DFT results

Formula & Space group & System & Method & Remark & Result \\
\hline
Ge(110) surface with each top-layer Ge bonded to one H, after 4.4 O/nm² are adsorbed & - & surface area of 1.36 nm² per cell & r2SCAN+rVV10 & - & average Bader charge, before surface modification, on surface Ge atoms that receive 1 added O 0.31 e; post-modification mean Bader charge of surface Ge bound to 1 added O 0.65 e; mean Ge–Ge back-bond length before modification, for back bonds that stay intact, surface Ge bonded to 1 of the added O 2.433 Å; d_bb(Ge–Ge), mean over intact back bonds, after modification, surface Ge bonded to 1 added O 2.437 Å \\
SiH3(NMe2) adsorbed on fluorinated bixbyite In2O3(111), with 10.1 F per nm² & - & associative (non-dissociative) adsorption at 0.56 nm⁻² & ωB97M-V//r2SCAN+rVV10 & not checked against measurements; one of several forms of this termination & adsorption energy (negative if bound) -1.30 eV \\
SnF4(001) & - & reaction Sn* + 4 F* + THF(g) → Sn vacancy + SnF4(THF)(g) at a top Sn atom (originally bonded to 6 F), 1.65 nm² cell & r2SCAN+rVV10 & not checked against measurements & overall reaction energy per removed atom 3.36 eV \\
m-HfO2 & - & Mg_Hf-N_O complex, charge 0, spin 1/2, on the O site with 3 Hf at a mean 2.08 Å, about C1 symmetry, nucleus: Hf with 6 O at 2.09 to 2.19 Å and 1 N at 2.21 Å, 2.21 Å from the atom with the most spin & PBEsol on HSE06 geometries & - & local spin population from Voronoi analysis -0.003 electrons \\
the gas-phase abstraction Ta(CH3)3Cl2 + GeH3 → Ta(CH3)3Cl + GeH3Cl & - & - & ωB97X-D3(BJ) & - & Hirshfeld stockholder charge on the first product's tantalum atom 0.62 e; length of the newly formed Ge–Cl bond in the second product 2.15 Å; MBO(Ge–Cl) for the new bond in the second product 1.01; Hirshfeld atomic charge of Ge in the second reaction product 0.33 e \\
β-Si3N4(0001) substrate with reactive-site densities of 6.0 NH2/nm² and 6.0 NH/nm² & - & reaction N-H* + Co(iPr-amd)2 → N-Co(iPr-amd)* + HiPr-amd (first ligand exchange; iPr-amd = N,N'-diisopropylacetamidinato), A = 1.50 nm² per surface cell & transition-state theory on rev-vdW-DF2//r2SCAN+rVV10 & r2SCAN+rVV10 missed its lab check on barriers; a higher saddle may lie on the way; the products lie above the transition state & log10 k (s⁻¹) for barrier crossing from the adsorbed state, 100 °C 3.3; log10 k (s⁻¹) for barrier crossing from the adsorbed state, 200 °C 5.2; log10 k (s⁻¹) for barrier crossing from the adsorbed state, 300 °C 6.3; log10 k (s⁻¹) for barrier crossing from the adsorbed state, 400 °C 7.2 \\
Ta & P4_2/mnm, No. 136 & Ni_i diffusion & r²SCAN & - & Bader charge on Ni at the saddle point -1.33 e; transition-state nickel magnetic moment 0 μB; transition-state relaxation volume 15.2 Å^3; minimum Ni-Ta distance at the transition state 2.21 Å \\
non-crystalline HfSiO4 & - & reaction Si-O + HCl → Si-Cl + H-O of one molecule with one Si-O bond, for cleavage of one typical Si–O bond of length 1.65 Å, Si center bound to 4 O, departing O bound to 1 Si and 2 Hf, angles at O of 95° and 127° to the bond & r2SCAN+rVV10 & this method missed its lab check on reaction energies; a learned potential made the glass; other bonds change too; the search is unsure in glasses with a metal; the molecule splits at another bond first & change in Gibbs free energy on reaction at 1 bar per gaseous species and 25 °C 1.66 eV; change in Gibbs free energy on reaction at 1 bar per gaseous species and 400 °C 2.27 eV; change in Gibbs free energy on reaction at 1 bar per gaseous species and 900 °C 3.04 eV \\